Calculated properties

Ba3SbN [R3m, no. 160], element: Ba by PBEsol, harmonic -> lowest optical phonon frequency at Γ (PBEsol, negative if imaginary) 27 cm-1, highest Γ-point phonon frequency without LO-TO splitting (PBEsol) 231 cm-1, lowest phonon frequency at cell-doubling q-points (PBEsol, negative if imaginary) -5 cm-1, maximum phonon frequency (PBEsol) 390 cm-1
MgIn2SnAs4 [I-42m, no. 121] by r2SCAN, of the electrons alone, at long wavelengths -> linear birefringence 0.056, RI 3.310
K2Ti5C3O4 [R-3m, no. 166] by r2SCAN meta-GGA -> mass per unit volume 4.37 g/cm³, decomposition energy (negative if stable) 39 meV atom⁻¹, cohesive energy 6.20 eV per atom, density of states at the Fermi level 0.18 per eV per atom
NaTlBr4 [I-42m, no. 121] by r2SCAN+rVV10 -> mass per unit volume 4.33 g/cm³, decomposition energy (negative if stable) 54 meV atom⁻¹, cohesive energy 2.50 eV per atom
ThPoO4 [I41/a] by r2SCAN meta-GGA -> net magnetic moment μ 0.0 μB per atom
Li5I2Br3 [Cmc21] by r2SCAN, of the electrons alone -> linear birefringence 0.012, RI 1.689
KLiO [Cmce, no. 64] by HSE06 hybrid DFT -> volume 15 Å³/atom
PbBrCl [Pnma] by HSE06 hybrid DFT -> computed band gap 4.3 eV